Computed values

At the rev-vdW-DF2 level, ordered Ge₀.₂₅Si₀.₇₅O₂ [Cmmm] ((001)-plane biaxial strain: +0.8%) shows a harmonic average of the effective mass of holes over crystal directions of 1.354 m_e. At the PET-OMat-S (machine-learned potential) level, HFeSe₂ [Pnnm] ((001)-plane biaxial strain: +1.6%) shows an energy relative to the unstrained structure of 4.729 meV atom⁻¹ and an average of the two in-plane principal stresses (tension taken as positive) of 3.170 GPa.